First-principles data

Formula & Case & Method & Remark & Result \\
\hline
(101) face of alpha-cristobalite SiO2 carrying 4.9 hydroxyls per square nanometre as single silanols & surface O atom (bonded to Si, and to Zn of the adsorbate; 0.2 Å below the adsorbate-free surface's top heavy atom) beside the adsorbed product of the step O-ZnMe* + O3 → O-Zn(OOOMe)* (earlier: ZnMe2 binds at O-H and loses Me as CH4), coverage 0.61 × 10¹⁴ cm⁻² & r2SCAN+rVV10 & the product may have lower forms & d(O–Si) 1.58 angstrom; substrate–adsorbate bond distance d(O–Zn) 1.80 angstrom \\
the reaction tmeda* → CH3N(CH3)CH2CHN(CH3)CH3* + H* on Al-terminated NiAl(100) & tmeda: tetramethylethylenediamine & RPBE//rev-vdW-DF2 & - & barrier height from the adsorbed reactant to the transition state 1.40 eV; apparent activation energy relative to the gas-phase reactant 1.23 eV \\
polar orthorhombic (Pca21) ZrO2 with Al on 6.25% of the cation sites and Cl on 3.12% of the anion sites & stress-free, one quasi-random Zr30Al2O62Cl2 cell, uniform polarization reversal with oxygen crossing the cation planes, through Pbcm & LDA & the same calculation in r2SCAN+rVV10 missed its lab check; real films switch at far lower fields & intrinsic coercive field for forward switching, from the steepest slope of the energy path 15.5 MV/cm; backward intrinsic coercive field (maximum-slope estimate from the switching path) 15.6 MV/cm \\
reaction Mo(acac)3(g) + 3 BH3(g) → Mo(s) + 3 BH2OC(CH3)(CHC(CH3)(O))(g) + 3/2 H2(g) & acac: acetylacetonate & ωB97M-V with measured sublimation enthalpies & this method missed its lab check & enthalpy change of the reaction at 298 K -5.00 eV \\
clean a-Al2O3 slab & C atom (bonded to 3 H and C; one of 2 alike) of intact adsorbed ZnEt2, coverage 0.90 × 10¹⁴ cm⁻² & PBEsol ΔSCF on r2SCAN+rVV10 geometries & its lab check passed, but had no case like this; one small patch, and a learned potential made the glass; at best metastable, as a reacted form is lower; a bond of the surface opens & E_B(C 1s) (adsorbate-free surface E_vac = 0, calibrated to one experimental line) 289.71 eV \\
clean (110)-oriented AlAs surface & reaction GaCl(g) → GaCl* (adsorption of a growth species), 1.36 nm² supercell & r2SCAN+rVV10 & - & change in the cell's outward dipole (with the molecule adsorbed, from the slab before adsorption) 0.08 e Å \\
gaseous CoCp(CO)(SMe2) & name: carbonyl(cyclopentadienyl)(dimethyl sulfide)cobalt & ωB97X-D3(BJ) & a ground state's spin is unsure & zero-point energy 4.695 eV \\
AlH3(N(CH3)3) adsorbed on Al/Co-terminated CoAl(110) precovered with 17.6 Co per nm² & surface cell area 0.91 nm² & rev-vdW-DF2 & an adsorbed state may be short-lived; it may split as it lands & shortest Al–Co bond length between adsorbate and surface 2.43 angstrom; shortest H–Co bond length between adsorbate and surface 1.57 angstrom; Al–N bond distance in the adsorbate 2.09 angstrom; longest carbon-nitrogen bond length in the adsorbate 1.49 angstrom; longest aluminum-hydrogen bond length in the adsorbate 1.87 angstrom \\